Simulation summary

Compound, Space group, Case, Functional, Remark, Result
GaInS3, R32, -, SevenNet-l3i5+D3(BJ) (machine-learned potential), -, V/N 20.3 A^3/atom
TiAl2(111) slab, Fm-3m, thickness t = 17.8 Å, SCAN, -, work function 4.55 eV
ordered Ga0.4Al0.6P0.6As0.4, Cm, "neutral arsenic on the gallium site (next to 2 As and 2 P), 30-atom supercell, referenced to the pure elements", PBE+D3, doubtful: it includes the strain energy of another functional's geometry, formation enthalpy 2.13 eV
W3NbTe8, Pm, -, PBE+D3(BJ), -, computed electronic band gap 0.00 eV
Sb2STe2, R3m, -, PBE+D3(BJ), -, lattice constant a 4.142 angstrom; length of lattice vector c 29.01 angstrom
ordered Hf0.75Zr0.25Se1.25Te0.75, Pm, "neutral tellurium vacancy (site 2 of 3), 24-atom simulation cell", PBE+D3(BJ), -, mean radial shift ⟨Δr⟩ of the defect's first neighbours (negative if inward) 0.029 angstrom; displacement d_max of the most displaced host atom 0.050 angstrom
LiCd, Fd-3m, -, BLYP, -, N(E) within ~0.2 eV of EF 0.312 states/eV per atom; mean Fermi speed 10.55 10⁵ m/s
ordered In0.5Ga0.5S0.5Te0.5, P-6m2, -, PET-OMat-S+D3(BJ) (machine-learned potential), -, V/N 28.0 A^3/atom
PtSeTe, Cm, "bromine dopant on a selenium site (site 2 of 3), site fraction 1/9", GGA-PBEsol, -, N(E) within ~0.4 eV of EF 0.389 states/eV per atom
ordered SnSe1.5S0.5, -, "vanadium dopant on a tin site (next to 6 Se) in a sheet, site fraction 1/12", GGA-PBE, -, work function 6.00 eV
GaAl5SbAs5, Pm, -, mBJ, -, CBM effective mass 0.18 mₑ
ilmenite-type SnZnO3(0001) slab, -, thickness t = 14.3 Å, DFT-LDA, -, valence band maximum below the vacuum level 7.27 eV
ordered Al0.25In0.75P, P-43m, "neutral indium on the phosphorus site, 32-atom simulation cell", GGA-PBE, -, mean radial shift ⟨Δr⟩ of the defect's first neighbours (negative if inward) 0.182 angstrom; displacement d_max of the most displaced host atom 0.310 angstrom
FeB-type HfSi(001) slab, -, thickness t = 13.1 Å, GGA-PBE, -, work function 4.04 eV
NaCl-type SnAs, -, "germanium dopant on an arsenic site, site fraction 1/16", PET-MAD-S 1.6 (machine-learned potential), -, substitution energy E_sub 0.67 eV
Al6PAs5, Pm, -, WC, doubtful, CBM effective mass 0.38 mₑ